LaNdBi2 [R-3m, No. 166] by PET-OMat-S (machine-learned potential) -> bulk modulus B0 48 GPa
WGe2SiO8 [Immm, No. 71] by PET-MAD-S 1.6 (machine-learned potential) -> volume per atom 9.5 A^3/atom
Li2NbAsO6 [R3, No. 146], uniaxially strained by +1.5% along [0001] by PET-OMat-S+D3(BJ) (machine-learned potential) -> strain energy Es 0.696 meV atom⁻¹, σ_uniaxial (tensile > 0) 1.549 GPa
PZT 50/50 [Amm2, No. 38], (001) plane strained biaxially by -2.25%, remaining dimensions unchanged by DFT-PBE -> strain energy Es 13.23 meV atom⁻¹, direction-averaged in-plane stress σip (positive for tension) -6.718 GPa
Sc3TaO7 [C222_1, No. 20], biaxially strained by -0.8% in the (010) plane by DFT-PBEsol -> calculated energy gap 3.26 eV
Ga7P6As [Cm, No. 8] by PBE0 -> calculated Eg^dir 3.211 eV
Sn3TeSSe4 [Cm, No. 8] by vdW-DF-cx -> calculated Eg^dir 0.468 eV
marcasite-type ruthenium diarsenide [Pnnm, No. 58] by DFT-PBEsol (remark: without LO-TO splitting) -> maximum zone-center phonon frequency (no LO-TO splitting) 306 cm⁻¹